Computed values

compound & system & functional & remark & result \\
\hline
a-Si$_3$N$_4$ with 4.3 NH$_2$/nm² and 4.3 NH/nm² & reaction N-H* + Ru(EtCp)2 → N-Ru(EtCp)* + EtCpH (Ru(EtCp)2 = bis(ethylcyclopentadienyl)ruthenium) at a full inhibitor layer of phenol (bound by phenol → C6H5O* + H*; 1.7 per nm²), at a gas pressure of 10 Pa, in a 1.16 nm² simulation cell & transition-state theory on r²SCAN+rVV10 & not checked against measurements; its edge-sharing tetrahedra may be unusually reactive; one patch of a glass that a learned potential made; the slab has a lower form; with estimated vibrations & log10 of the desorption rate constant of the gaseous product in s⁻¹ at 250 °C 10.5; log10 γ (γ = reaction probability per collision) at 250 °C -21.4 \\
amorphous SiO$_2$ film surface with an areal OH density of 4.1/nm² & reaction O-H* + Ru(EtCp)2 → O-Ru(EtCp)* + EtCpH (Ru(EtCp)2 = bis(ethylcyclopentadienyl)ruthenium) at a full inhibitor layer of 1,3-diisopropylimidazol-2-ylidene (bound by IiPr + H* → C9H17N2*; 0.7 per nm²), at a gas pressure of 10 Pa, in a 1.45 nm² simulation cell & transition-state theory on rev-vdW-DF2//r²SCAN+rVV10 & not checked against measurements; one patch of a glass that a learned potential made; the slab has a lower form; with estimated vibrations & log10 of the desorption rate constant of the gaseous product in s⁻¹ at 250 °C 2.2 \\
hydroxylated monoclinic HfO$_2$(-111) surface with 2.3 terminal and 2.3 bridging OH groups per nm² & reaction [C6H6N]* + MoCl5 → Cl* + [C6H6N]MoCl4 at a full inhibitor layer of aniline (bound by aniline + OH* → C6H6N* + H2O; 4.6 per nm²), at a gas pressure of 10 Pa, in a 1.31 nm² simulation cell & transition-state theory on optB88-vdW//r²SCAN+rVV10 & not checked against measurements; with estimated vibrations & log10 of the desorption rate constant of the gaseous product in s⁻¹ at 400 °C 12.6 \\